First-principles data

CH₂CCCHCHCHCO* → CH₂CCCHCHCH* + CO* on Rh(211) by r²SCAN+rVV10//rev-vdW-DF2 (remark: the same calculation in rev-vdW-DF2 missed its lab check; the slab's lower magnetic state isn't used) => activation energy from the adsorbed reactant 0.51 eV
amorphous In-Ga-O with In:Ga = 3:1, O atom (bonded to 1 In and 2 Ga; 3.28 Å from the defect) at interstitial H (charge -1; as a hydroxyl; nearest metals In at 2.6 Å, In at 2.6 Å, In at 2.7 Å, Ga at 2.8 Å and Ga at 2.9 Å) by LAK on r²SCAN geometries (remark: such values missed their lab check; a learned potential made the glass; it may ionize in a larger cell; metals trap two of the electrons, and in HSE06 such forms are almost never as stable as charge +1) => ¹⁷O C_Q 5.24 MHz
aniline adsorbed on a free monolayer of h-BN, molecularly adsorbed at 0.74 per nm² by r²SCAN+rVV10 (remark: not checked against measurements) => E_ads (negative for stable adsorption) -0.57 eV
CaF₂(111) surface, reaction Ca* + 2 F* → Ca vacancy + CaF2(g) at a top Ca atom (originally bonded to 7 F), in-plane supercell area: 1.52 nm2 by ωB97M-V//r²SCAN+rVV10 (remark: not checked against measurements) => desorption energy of the volatile etch product 6.66 eV
Al₂SiO₅ in the amorphous state, one H2 molecule, at rest in the deepest energy well of a single cell, centered 2.68 Å from the closest atom of the undisturbed matrix, with a closest contact of 2.50 Å between H and O by r²SCAN+rVV10 (remark: a learned potential made the glass) => ω_harm of the guest (highest mode, fixed host) 4300 cm-1, 2nd highest harmonic eigenfrequency of the guest with the glass immobilised 500 cm-1, rigid-host harmonic frequency ω of guest mode 3 (in descending order of frequency) 440 cm-1, 4th highest harmonic normal-mode frequency of the gas species with the glass network fixed 330 cm-1, 5th highest harmonic normal-mode frequency of the gas species with the glass network fixed 240 cm-1, 6th highest harmonic normal-mode frequency of the gas species with the glass network fixed 170 cm-1
bare W(110), full inhibitor layer of methanesulfonic acid (bound by MeSO3H → CH3SO3* + ½ H2), 1.48 nm² cell, 6.1 molecules per nm² by r²SCAN+rVV10 => diameter of the largest hole left once the weakest-bound molecule is removed 0.6 angstrom, projected vdW area of the molecules per unit surface area, overlaps counted once 0.99, diameter of the largest gap in the layer 0.4 angstrom, ⟨z_top⟩ of the adsorbed molecules relative to the surface 5.0 angstrom
α-cristobalite SiO2(101) with 4.9 single silanols per nm², C atom (in C6H19AlHfN3O2; bonded to 3 H and N; one of 6 alike) of the adsorbed product of the step Al-O-H* + Hf(NMe2)4 → Al-O-Hf(NMe2)3* + HNMe2 (earlier: AlMe3 monomer binds at O-H and loses Me as CH4, then H2O replaces the grafted group's Me with OH, releasing CH4 (twice)), coverage 0.61 per nm² by r²SCAN ΔSCF on r²SCAN+rVV10 geometries (remark: not checked against measurements; the product may have lower forms) => shift of the carbon 1s binding energy from that of carbon bonded to 3 H and one N in tetrakis(dimethylamino)hafnium vapour -0.11 eV, ΔBE_initial(C 1s) relative to C bound to 3 H and N in gas-phase TDMAHf 0.45 eV, final-state contribution to the C 1s binding energy shift relative to C bonded to 3 H and N in gas-phase Hf(NMe2)4 -0.56 eV
amorphous InGaZnO4 of low density (5.53 g/cm³), O atom (bonded to 3 Ga at 1.85 to 1.93 Å), defect-free, quenched sample 3 by LAK on r²SCAN geometries (remark: such values missed their lab check; a learned potential made the glass) => ¹⁷O C_Q 5.60 MHz
the gas-phase dissociative electron attachment e⁻ + Cu(acac)(CNMe) → Cu(CNMe)⁻ (as loosely held pieces) + acac, CNMe: methyl isocyanide, acac: acetylacetonato by B2GP-PLYP-D3(BJ)//ωB97X-D3(BJ) (remark: not checked against measurements) => thermodynamic energy threshold E_thr at 0 K 3.92 eV
Si(100)-(2×1), with one H on each dimer atom, etch step (*O)2(*SiH)SiF + HF(g) + H2O(g) → (*O)(*SiH)SiF2 + *OH + H2O(g) (HF breaking the Si-O back bond, with H2O as the proton's relay; O inserted in two of its back bonds), 1.18 nm² cell by transition-state theory on HSE06-D3(BJ)//r²SCAN+rVV10 (remark: r2SCAN+rVV10 missed its lab check on barriers) => log base 10 of the per-second reaction rate constant of the adsorbed species at 25 °C -1.7, log base 10 of the per-second reaction rate constant of the adsorbed species at 250 °C 3.9, log base 10 of the per-second reaction rate constant of the adsorbed species at 600 °C 6.8
amorphous In-Ga-Zn-O (In:Ga:Zn = 5:1:6), O atom (bonded to 3 In and 1 Zn; 3.18 Å from the defect) at an O vacancy (charge +2; the missing O was bonded to 1 In, 1 Ga and 2 Zn; nearest metals In at 2.2 Å, Zn at 2.6 Å, Zn at 2.8 Å, Ga at 2.9 Å and Zn at 3.0 Å) by HSE06 on r²SCAN geometries (remark: such values missed their lab check; a learned potential made the glass; the structure isn't a minimum in HSE06) => ¹⁷O C_Q -2.77 MHz
gas-phase ion-pair formation e⁻ + Hacac → acac⁺ (rearranged) + H⁻ + e⁻, parent molecule: acetylacetone (enol), acac: the neutral radical of the acetylacetonato ligand by B2GP-PLYP-D3(BJ)//ωB97X-D3(BJ) (remark: not checked against measurements) => thermodynamic energy threshold E_thr at 0 K 11.86 eV
indium nitride InN, Naᵢ center by hybrid DFT (HSE06) (remark: a lower state may be missing; this method missed its lab check) => maximum stable charge state, q_max 1 e, lower end of the stable charge-state range 0.00 e
hexagonal La₂O₃, N_O center, charge 0, spin 1/2, on the O site with 6 La at a mean 2.73 Å, about D3d symmetry, nucleus: O with 4 La at 2.35 to 2.44 Å, 5.05 Å from the atom with the most spin, mean of 6 alike by PBEsol on HSE06 geometries => isotropic hyperfine parameter a for ¹⁷O -1.18 MHz, b(¹⁷O) in A∥ = a + 2b -1.37 MHz, ¹⁷O quadrupole coupling constant -0.50 MHz, Voronoi atomic spin population ρ 0.008 electrons
Al₂O₃ (amorphous, 7.2 surface F per nm²), Hf atom (bonded to 4 Cl, and to F and O of the surface) of intact adsorbed HfCl4, θ = 0.90 nm⁻² by PBEsol ΔSCF on r²SCAN+rVV10 geometries (remark: not checked against measurements; one small patch, and a learned potential made the glass; the surface is metastable, as it has a lower form; at best metastable, as a reacted form is lower; less sure for a transition metal in a compound) => Hf 4f7/2 binding energy shift relative to Hf bonded to 4 Cl in gas-phase HfCl₄ -1.02 eV
isolated neutral Y–Ir atom pair, lowest-lying state found, measured from the free-atom dissociation limit by scalar-relativistic ωB97M-V (remark: not checked against measurements) => two-body interaction energy at 0.8 Å separation 632.7 eV, two-body interaction energy at 0.9 Å separation 379.3 eV, two-body interaction energy at 1 Å separation 228.7 eV
clean Mo(110) surface, isopropoxodimethylaluminium adsorbed, 1.12 nm² periodic slab model by RPBE//r²SCAN+rVV10 (remark: not checked against measurements) => adsorption energy of the intact molecule, negative when bound -0.82 eV
GaN (wurtzite), La content 33.3% of cation sites, no applied stress, one SQS realization with cell contents Ga₃₂La₁₆N₄₈, uniformly poled (one domain) by DFT (LDA) (remark: the same calculation in r2SCAN+rVV10 missed its lab check) => piezoelectric modulus d33 16.7 pm/V, piezoelectric modulus d31 -11.5 pm/V, piezoelectric modulus d15 -25.4 pm/V, d33,f of a substrate-clamped film along the c axis 5.36 pm/V
o-HfO₂ [Pca2₁], (V_O + V_O) complex, lowest-energy configuration for each charge state by hybrid DFT (HSE06) (remark: its two charges lie on unlike sites or axes; not checked against measurements) => ε(−2/−4) − E_v 5.40 eV
the reaction CH3C(O)2N* → CH3C(O)N* + O* on Cu(111) by rev-vdW-DF2 (remark: not checked against measurements) => ΔE_rxn (species adsorbed separately) -1.30 eV
Ga₂O₃ in the amorphous state, O atom (bonded to 3 Ga; 3.08 Å from the defect) at an O vacancy holding one H (charge -1; as H on metal; the missing O was bonded to 3 Ga; nearest metals Ga at 1.8 Å, Ga at 1.9 Å, Ga at 2.4 Å, Ga at 3.3 Å and Ga at 3.6 Å) by DFT (r2SCAN) (remark: not checked against measurements; a learned potential made the glass; metals trap two of the electrons, and in HSE06 such forms are almost never as stable as charge +1; without the cell's charged background, about 0.2 eV higher per unit of positive charge; with the core hole its sign may differ) => initial-state chemical shift of the O 1s binding energy from its mean in the defect-free film 0.06 eV, initial-state ΔBE(O 1s) vs. the same atom without the defect -0.16 eV
hydroxylated m-ZrO₂(-111) with 4.5 bridging OH/nm², reaction [C6H6N]* + Ru(EtCp)2 → EtCp* + [C6H6N]Ru(EtCp)* (Ru(EtCp)2 = bis(ethylcyclopentadienyl)ruthenium) at a full inhibitor layer of aniline (bound by aniline + OH* → C6H6N* + H2O; 2.3 per nm²), 1.33 nm² periodic slab model by ωB97M-V//r²SCAN+rVV10 (remark: not checked against measurements; from a constrained structure, not a true saddle) => E_TS − E(separated reactants) 1.06 eV, surface reaction barrier starting from the adsorbed state 2.25 eV
P21/c-phase HfO₂ with 6.25% of the cation sites taken by Sc and 3.12% of the anion sites taken by F, σ = 0, single SQS configuration, Hf₃₀Sc₂O₆₂F₂ by r²SCAN+rVV10 => average Bader charge per Sc atom 2.14 e, average Bader charge per Hf atom 2.72 e, average Bader charge per O atom -1.36 e, average Bader charge per F atom -0.80 e
the gas-phase reaction P(OiPr)3 → PH(OiPr)2 + Me2CO by ωB97M(2)//PBE0-D3(BJ) (remark: not checked against measurements) => single-step enthalpy barrier at 298 K 255.5 kJ/mol